Within MACE-MPA-0 (machine-learned potential), the (10-10) surface of D019 WIr3 (P63/mmc) (14.3 Å film) is found to have a surface energy of 2.9 J m-2. a Pd<sub>2</sub>AgCuIn(11-20) slab (R3m) (4.3 Å thin film) was studied in HSE (remark: doubtful: the k-mesh, or the interpolation on it, may be too coarse), where its WF equals 4.3 eV. V<sub>Ta</sub><sup>0</sup> (site 1 of 2) in ordered TaW<sub>0.5</sub>Mo<sub>0.5</sub>Se<sub>4</sub> (P1) (24-atom cell, μ<sub>i</sub> = μ<sub>i</sub>(pure element)) was studied in TM (remark: doubtful: it includes the strain energy of another functional's geometry), where its formation energy equals 4.8 eV. CaNi<sub>4</sub>Sb<sub>2</sub> (P4<sub>2</sub>/mnm) was studied in GGA-PBEsol, where its compression modulus equals 119 GPa. B substituting for Si (3-fold site) in GeSi2C3 (Cm) (1 in 12) was studied in LDA (remark: doubtful: it includes the strain energy of another functional's geometry), where its ΔE<sub>sub</sub> equals 1.0 eV. Te<sub>Se</sub> (next to 3 Cd and 1 Ga) in AgCd<sub>2</sub>GaS<sub>2</sub>Se<sub>2</sub> (Cm) (site fraction 1/8) was studied in GGA-PBEsol, where its calculated HOMO-LUMO energy gap ΔE<sub>HL</sub> equals 0.000 eV. A (100) surface slab of HfGe<sub>2</sub> (approximately 8 Å thick, with Si on the outermost Ge sites) was studied in r²SCAN, where its WF equals 4.6 eV. a BaAgBi(100) slab (P4/nmm) (10.0 Å thin film) was studied in HSE, where its calculated band gap E<sub>g</sub> equals 0.4 eV. Within r2SCAN+rVV10, a FeRhPdZn(110) slab (F-43m) (6.3 Å thin film) is found to have a magnetic moment per atom of 1.0 Bohr magnetons per atom. a Sc<sub>2</sub>Pt<sub>2</sub>In(101) slab (P4/mbm) (12.1 Å thin film) was studied in HSE (remark: doubtful), where its D(E) averaged from about 0.2 eV below to about 0.2 eV above E<sub>F</sub> equals 0.470 states/eV per atom. a La<sub>4</sub>SbSe<sub>2</sub>S(110) slab (Imma) (9.1 Å thin film) was studied in LDA (remark: doubtful: it includes the strain energy of another functional's geometry), where its surface energy equals 0.6 J m-2. Within HSE, an ordered Cs<sub>1.5</sub>Rb<sub>0.5</sub>NaAs(11-20) slab (P3m1) (10.8 Å thin film) is found to have an electron affinity of 2.0 eV. Cu<sub>Ag</sub> in AgBC<sub>4</sub>N<sub>4</sub> (P-43m) (site fraction 1/4) was studied in HSEsol, where its calculated widest band gap in the vicinity of the Fermi level equals 5.012 eV and its calculated HOMO-LUMO energy gap ΔE<sub>HL</sub> equals 5.012 eV. Within PET-OMAD-S (machine-learned potential), a neutral Au vacancy in ZrNiAuAl (P-6m2) (32-atom cell, from the pure elements) is found to have a formation energy of 2.0 eV. Within rev-vdW-DF2, a Ni<sub>5</sub>Ga<sub>2</sub>Sb(100) slab (I4/mmm) (9.3 Å thin film) is found to have a WF of 4.9 eV. Within SevenNet-0 (machine-learned potential), V<sub>Mo</sub><sup>0</sup> in MoCo<sub>5</sub> (R-3c) (36-atom host supercell, Mo-rich regime) is found to have a formation energy of 2.0 eV. Sn<sub>2</sub>Pb<sub>19</sub>S<sub>15</sub>Se<sub>6</sub> (P1) (small pair separation) was studied in HISS (remark: doubtful: it includes the strain energy of another functional's geometry), where its pair interaction energy (negative = attractive) equals -0.042 eV. A 2D sheet of Zr<sub>3</sub>S<sub>3</sub>Se<sub>2</sub>Te (Cm) (2L) was studied in TASK (remark: doubtful), where its electron affinity equals 4.8 eV. Within HSE, a Pd<sub>7</sub>BiTe<sub>2</sub>(100) slab (I4/mmm) (8.7 Å thin film) (remark: doubtful: it includes the strain energy of another functional's geometry) is found to have a surface energy of 0.5 J m-2. Re<sub>In</sub> in InN (site fraction 1/24) was studied in r²SCAN, where its cell length a equals 3.547 Å, its cell parameter along the c axis equals 5.742 Å, its mean dopant–neighbour distance over the 4 closest atoms equals 1.929 Å and its ΔV<sub>atom</sub>/V<sub>atom</sub> equals 0.345 %. Nb<sub>2</sub>Pd (I4/mcm) was studied in LDA, where its D(E) averaged from about 0.2 eV below to about 0.2 eV above E<sub>F</sub> equals 1.139 states/eV per atom. The (010) surface of CdZn3S4 (Cm) (5.8 Å film) was studied in PET-MAD-S 1.6 (machine-learned potential), where its surface energy equals 0.5 J m-2. Within r2SCAN+SOC, V<sub>Ta</sub><sup>0</sup> in Ti<sub>2</sub>WTa<sub>2</sub>C<sub>5</sub> (R-3m) (40-atom cell, μ<sub>i</sub> = μ<sub>i</sub>(pure element)) is found to have a formation energy of 4.9 eV. Within GGA-PBEsol, WFe<sub>2</sub>Al (P4/mmm) is found to have a compression modulus of 247 GPa. A 2D sheet of ordered BiOBr<sub>0.5</sub>I<sub>0.5</sub> (P4mm) (2L) was studied in PBEsol+D3(BJ) (remark: doubtful), where its ionization potential (IP) equals 6.5 eV. The (11-20) surface of KClF2 (R-3m) (13.0 Å film) was studied in SCAN+rVV10 (remark: doubtful: it includes the strain energy of another functional's geometry), where its surface energy equals 0.2 J m-2. Within LDA, Hg substituting for Al in Ti3Al (P63/mmc) (1 in 12) (remark: doubtful: it includes the strain energy of another functional's geometry) is found to have a ΔE<sub>sub</sub> of 0.7 eV. Within rev-vdW-DF2, ordered MoSe<sub>0.75</sub>Te<sub>1.25</sub> (Cm) (remark: doubtful) is found to have a m<sub>e</sub>* of 0.55 m₀. Within HSE06+D3(BJ), V<sub>Ga</sub><sup>0</sup> (next to 1 Ga and 3 Se) in ordered GaSe<sub>0.5</sub>S<sub>0.5</sub> (R-3m) (calculated in a cell of 32 atoms) is found to have a calculated widest band gap in the vicinity of the Fermi level of 1.015 eV and a calculated HOMO-LUMO energy gap ΔE<sub>HL</sub> of 0.000 eV. The (10-10) surface of MnIr3Al2 (P-3m1) (14.7 Å film) was studied in GGA-PBEsol, where its D(E) averaged from about 0.2 eV below to about 0.2 eV above E<sub>F</sub> equals 0.531 states/eV per atom, its spin polarization near the Fermi level equals 31.13 % and its highest spin magnetic moment among all atomic sites equals 3.340 μ_B. V<sub>C</sub><sup>0</sup> in KCuC<sub>2</sub> (P4<sub>2</sub>/mmc) (calculated in a cell of 32 atoms) was studied in r²SCAN, where its avg. 1NN radial relaxation around the defect (+ outward, − inward) equals -0.604 Å and its maximum host-atom displacement Δr<sub>max</sub> equals 0.604 Å. Within HSE, Fe<sub>3</sub>Pt (R-3m) is found to have a calculated band gap E<sub>g</sub> of 0.0 eV.